First-principles data

Q: What does PBEsol give for trigonal BaMgAg2Ta2O8 [P-3]?
A: The C33 is 131.8 GPa, the C44 is 28.58 GPa, the Hill-averaged Poisson ratio is 0.351, the polycrystalline longitudinal sound velocity is 4.283 km/s, the aggregate shear-wave velocity V_S is 2.051 km/s and the Debye temperature from elastic wave velocities is 282.5 K.

Task: estimate the r²SCAN result for orthorhombic Mo2IrCo5 [Amm2].
Answer: magnetization M 0.47 μB per atom

Q: What does SevenNet-0+D3(BJ) (machine-learned potential) give for orthorhombic C4H6N2S2Pb [Pmmn]?
A: The ΔE_f is 0.00 eV per atom.

Task: estimate the PBEsol result for HgGa4As4S [R3m] (-2.4% biaxial strain in the (10-10) plane).
Answer: directionally averaged hole effective mass (harmonic mean) 0.080 m₀, energy difference ΔE with respect to the unstrained lattice 12.19 meV/atom and mean biaxial stress (tension positive) -3.482 GPa

Task: estimate the MACE-MPA-0 (machine-learned potential) result for tetragonal KScRu2O6 [P4/mmm] (P = 6 GPa).
Answer: atomic volume 11.7 Å³/atom

Q: What does rMS-RPBEl give for monoclinic tellurium(IV) oxide (TeO2) [C2/c]?
A: The directionally averaged hole effective mass (harmonic mean) is 1.005 m₀.

Q: What does MACE-MPA-0 (machine-learned potential) give for tetragonal In5PBi2Sb2 [I-4m2]?
A: The G_VRH is 13.31 GPa, the VRH Young's modulus is 36.01 GPa, the C11 is 63.35 GPa, the C12 is 24.04 GPa, the C13 is 35.02 GPa and the C33 is 51.55 GPa.

Task: estimate the HSE06 result for orthorhombic KU2S6 [Immm] (remark: doubtful: the k-mesh, or the interpolation on it, may be too coarse).
Answer: magnetization M 0.38 μB per atom

Q: What does PET-OMAD-S (machine-learned potential) give for AuBiAs [P213]?
A: The min. optical phonon freq. at Γ (imag. as negative) is 39.05 cm⁻¹.

Task: estimate the PET-OMAD-S+D3(BJ) (machine-learned potential) result for trigonal HfSnSe4 [P-3m1] (+2% biaxial strain parallel to (0001)).
Answer: energy difference ΔE with respect to the unstrained lattice 7.335 meV/atom and mean biaxial stress (tension positive) 2.384 GPa

Task: estimate the LAK result for tetragonal MnGaGe [P4/nmm] (ISPIN = 1) (remark: doubtful: it includes the strain energy of another functional's geometry).
Answer: energy relative to the FM-initialized state 1063 meV per Mn atom

Q: What does PBEsol give for tetragonal ScZrTaO6 [P42nm] (P = 10 GPa)?
A: The atomic volume is 11.6 Å³/atom.